DFT results

BEEF-vdW gives Ti2NbMoN2 (space group #99) (remark: doubtful: the cells may differ in a second way, such as a distortion that only some of them made, so their differences needn't come from the stated change) an energy of mixing from TiMoN and TiNbN in the P4/nmm structure of 34.35 meV/atom.